When SiClI$_{3}$_ads → SiClI$_{2}$_ads + I_ads on silicon-terminated Mo$_{5}$Si$_{3}$(110) is calculated with rev-vdW-DF2, the TS Si···I distance (bond cleavage) is 4.90 Å, the imaginary frequency of the transition state (magnitude, rigid slab) is 37 cm-1, the net Bader charge of the adsorbate at the transition state is -0.69 e and the ZPE correction to E$_{a}$,fwd is -0.01 eV.